With DFT (PBE), we obtain for TiTaSi4 [Pmma] a N(E) within ~0.4 eV of EF of 0.364 states/eV per atom.